First-principles data

Compound  Space group  Case  Functional  Mean distance to the nearest neighbour [Å]  Shortest distance from Nb to its first shell of neighbours [Å]  Longest distance from Nb to its first shell of neighbours [Å]
W8NbMo  #2  under biaxial strain of -4.5% in the (001) plane, other dimensions fixed  r2SCAN  2.631  2.637  2.722